At the rev-vdW-DF2 level, the band of the bend of OH bonded to Hf and Si (mixed with the Si-O stretch of OH bonded to Si; bend of OH bonded to Si; the higher in wavenumber of 2 such; 2 modes per cell) at the reacting site before the step Hf-O-H* + InMe3 → Hf-O-InMe2* + CH4 (earlier: HfCl4 binds at O-H and loses Cl as HCl, then H2O replaces the grafted group's Cl with OH, releasing HCl (three times)) on hydroxylated α-cristobalite SiO2(101) (single silanols, 4.9 OH/nm²) (A_cell = 1.6 nm²) (remark: such values missed their lab check in r2SCAN+rVV10) shows a harmonic vibrational frequency (intensity-weighted average) of 980 1/cm.